Computed values

According to rev-vdW-DF2, SiHF3 adsorbed on Si-terminated IrSi(011) (axes b < a < c) has a ΔZPE_ads of 0.01 eV, a total net Bader charge summed over the adsorbate atoms of -0.05 e, a work-function difference between the surface with and without the adsorbate, one adsorbate per 1.57 nm² of 0.14 eV and a harmonic ν_max of the adsorbate of 2263 cm⁻¹.
At the rev-vdW-DF2 level, Mo(110) with adsorbed CH3CH2I shows a ΔZPE_ads of -0.02 eV, a total net Bader charge summed over the adsorbate atoms of -0.10 e, a work-function difference between the surface with and without the adsorbate, one adsorbate per 1.12 nm² of -0.81 eV and a harmonic ν_max of the adsorbate of 3040 cm⁻¹.
According to rev-vdW-DF2, CH3OH adsorbed on Al-terminated θ-CuAl2(001) has a ΔZPE_ads of 0.04 eV, a total net Bader charge summed over the adsorbate atoms of -0.18 e, a work-function difference between the surface with and without the adsorbate, one adsorbate per 1.46 nm² of -0.45 eV and a harmonic ν_max of the adsorbate of 3093 cm⁻¹.
At the rev-vdW-DF2 level, Ru(10-11) with adsorbed CHCOH shows a ΔZPE_ads of 0.06 eV, a total net Bader charge summed over the adsorbate atoms of -0.47 e, a work-function difference between the surface with and without the adsorbate, one adsorbate per 0.93 nm² of -0.11 eV and a harmonic ν_max of the adsorbate of 3545 cm⁻¹.
At the rev-vdW-DF2 level, SiBrCl3 on the silicon-terminated (021) surface of C49-phase TiSi2 (lattice parameters a < c < b) shows a ΔZPE_ads of 0.02 eV, a total net Bader charge summed over the adsorbate atoms of -0.05 e, a work-function difference between the surface with and without the adsorbate, one adsorbate per 1.36 nm² of -0.05 eV and a harmonic ν_max of the adsorbate of 586 cm⁻¹.
At the rev-vdW-DF2 level, BH2OC(CH3)(CHC(CH3)(O)) adsorbed on the Rh (111) facet (remark: some starts fell apart, so it may be short-lived) shows a ΔZPE_ads of -0.2 eV, a total net Bader charge summed over the adsorbate atoms of -0.50 e, a work-function difference between the surface with and without the adsorbate, one adsorbate per 1.01 nm² of -0.75 eV and a harmonic ν_max of the adsorbate of 3040 cm⁻¹.
At the rev-vdW-DF2 level, AlF adsorbed on W(110) shows a ΔZPE_ads of 0.05 eV, a total net Bader charge summed over the adsorbate atoms of 0.55 e, a work-function difference between the surface with and without the adsorbate, one adsorbate per 1.14 nm² of 0.49 eV and a harmonic ν_max of the adsorbate of 816 cm⁻¹.
At the rev-vdW-DF2 level, CH4 adsorbed on the N-terminated (10-11) surface of ε-TaN shows a ΔZPE_ads of 0.03 eV, a total net Bader charge summed over the adsorbate atoms of -0.03 e, a work-function difference between the surface with and without the adsorbate, one adsorbate per 1.12 nm² of -0.40 eV and a harmonic ν_max of the adsorbate of 3085 cm⁻¹.
According to rev-vdW-DF2, H2O bound to the silicon-terminated (10-11) face of hexagonal-phase MoSi2 has a ΔZPE_ads of 0.08 eV, a total net Bader charge summed over the adsorbate atoms of -0.06 e, a work-function difference between the surface with and without the adsorbate, one adsorbate per 1.07 nm² of -0.36 eV and a harmonic ν_max of the adsorbate of 3472 cm⁻¹.
According to rev-vdW-DF2, adsorbed Si3H8 on Si-terminated tetragonal WSi2(112) has a ΔZPE_ads of 0.01 eV, a total net Bader charge summed over the adsorbate atoms of -0.05 e, a work-function difference between the surface with and without the adsorbate, one adsorbate per 1.24 nm² of -0.06 eV and a harmonic ν_max of the adsorbate of 2147 cm⁻¹.
At the rev-vdW-DF2 level, CH3N(CH3)CH2C(CH3)O on the Al/Ni-terminated (110) surface of NiAl shows a ΔZPE_ads of 0.05 eV, a total net Bader charge summed over the adsorbate atoms of -1.29 e, a work-function difference between the surface with and without the adsorbate, one adsorbate per 0.94 nm² of -1.26 eV and a harmonic ν_max of the adsorbate of 3039 cm⁻¹.
At the rev-vdW-DF2 level, adsorbed H2 on the Ru/Si-terminated (110) surface of CsCl-type RuSi shows a ΔZPE_ads of 0.11 eV, a total net Bader charge summed over the adsorbate atoms of -0.02 e, a work-function difference between the surface with and without the adsorbate, one adsorbate per 0.97 nm² of -0.27 eV and a harmonic ν_max of the adsorbate of 2519 cm⁻¹.
According to rev-vdW-DF2, CH3CH2CH2CH3 adspecies on the Al termination of RuAl(100) has a ΔZPE_ads of -0.01 eV, a total net Bader charge summed over the adsorbate atoms of -0.10 e, a work-function difference between the surface with and without the adsorbate, one adsorbate per 1.07 nm² of -0.18 eV and a harmonic ν_max of the adsorbate of 2999 cm⁻¹.
According to rev-vdW-DF2, NH3 on the Co/Si-terminated (110) surface of CoSi2 has a ΔZPE_ads of 0.11 eV, a total net Bader charge summed over the adsorbate atoms of 0.12 e, a work-function difference between the surface with and without the adsorbate, one adsorbate per 1.21 nm² of -0.76 eV and a harmonic ν_max of the adsorbate of 3444 cm⁻¹.
At the rev-vdW-DF2 level, Ir(EtCp)(CO)2 adsorbed on Ir(111) shows a ΔZPE_ads of -0.07 eV, a total net Bader charge summed over the adsorbate atoms of -0.17 e, a work-function difference between the surface with and without the adsorbate, one adsorbate per 1.61 nm² of -0.55 eV and a harmonic ν_max of the adsorbate of 3028 cm⁻¹.
According to rev-vdW-DF2, atomic F adsorbed on Si-terminated MnP-type RhSi(011) (axes b < a < c) has a ΔZPE_ads of 0.06 eV, a total net Bader charge summed over the adsorbate atoms of -0.86 e, a work-function difference between the surface with and without the adsorbate, one adsorbate per 1.58 nm² of 0.25 eV and a harmonic ν_max of the adsorbate of 620 cm⁻¹.
According to rev-vdW-DF2, CH3C(CH2)NCCH2 adsorbed on Si-terminated NiSi2(111) has a ΔZPE_ads of 0.06 eV, a total net Bader charge summed over the adsorbate atoms of -1.77 e, a work-function difference between the surface with and without the adsorbate, one adsorbate per 1.15 nm² of -0.52 eV and a harmonic ν_max of the adsorbate of 3050 cm⁻¹.
According to rev-vdW-DF2, Ni(tmeda)Cl2 adsorbed on Ni/Si-terminated NiSi(111) (tmeda: tetramethylethylenediamine) has a ΔZPE_ads of -0.02 eV, a total net Bader charge summed over the adsorbate atoms of -0.63 e, a work-function difference between the surface with and without the adsorbate, one adsorbate per 1.54 nm² of -1.53 eV and a harmonic ν_max of the adsorbate of 3056 cm⁻¹.
At the rev-vdW-DF2 level, Co(0001) with adsorbed CH3NHCHCH2 shows a ΔZPE_ads of 0 eV, a total net Bader charge summed over the adsorbate atoms of -0.31 e, a work-function difference between the surface with and without the adsorbate, one adsorbate per 0.85 nm² of -1.39 eV and a harmonic ν_max of the adsorbate of 3307 cm⁻¹.
At the rev-vdW-DF2 level, Ni(111) with adsorbed CH3CH2CH3 shows a ΔZPE_ads of -0.01 eV, a total net Bader charge summed over the adsorbate atoms of -0.03 e, a work-function difference between the surface with and without the adsorbate, one adsorbate per 0.85 nm² of -0.37 eV and a harmonic ν_max of the adsorbate of 2996 cm⁻¹.
According to rev-vdW-DF2, AlCpI2 adsorbed on Al-terminated γ-TiAl(110) (remark: some starts fell apart, so it may be short-lived) has a ΔZPE_ads of -0.04 eV, a total net Bader charge summed over the adsorbate atoms of -1.24 e, a work-function difference between the surface with and without the adsorbate, one adsorbate per 1.37 nm² of 0.19 eV and a harmonic ν_max of the adsorbate of 3133 cm⁻¹.
According to rev-vdW-DF2, Al(C2H5)2(EtCp) adsorbed on Al/Co-terminated CoAl(110) has a ΔZPE_ads of -0.03 eV, a total net Bader charge summed over the adsorbate atoms of -0.66 e, a work-function difference between the surface with and without the adsorbate, one adsorbate per 1.6 nm² of -0.73 eV and a harmonic ν_max of the adsorbate of 3038 cm⁻¹.
According to rev-vdW-DF2, adsorbed AlBr(N(CH3)2)2 on the aluminum-terminated (110) surface of Al3Ta has a ΔZPE_ads of 0.05 eV, a total net Bader charge summed over the adsorbate atoms of -0.88 e, a work-function difference between the surface with and without the adsorbate, one adsorbate per 1.4 nm² of -0.32 eV and a harmonic ν_max of the adsorbate of 3012 cm⁻¹.
According to rev-vdW-DF2, adsorbed PtI2 on the Si-terminated (011) facet of PtSi (axes chosen so that b < a < c) has a ΔZPE_ads of 0.02 eV, a total net Bader charge summed over the adsorbate atoms of -1.02 e, a work-function difference between the surface with and without the adsorbate, one adsorbate per 1.58 nm² of -0.16 eV and a harmonic ν_max of the adsorbate of 141 cm⁻¹.